- tetragonal SrTiO3 [No. 140], Ir-on-Ti substitution, charge +1, spin 1, about C1 symmetry, nucleus: Sr with 12 O at 2.64 to 2.87 Å, 3.4 Å from the atom with the most spin: DD-PBE0 on HSE06 geometries (remark: some of the distortion may be the host's own; the isotropic part lacks core polarization) isotropic ⁸⁷Sr hyperfine coupling constant -0.79 MHz, b(⁸⁷Sr) (hyperfine convention A∥ = a + 2b) -0.19 MHz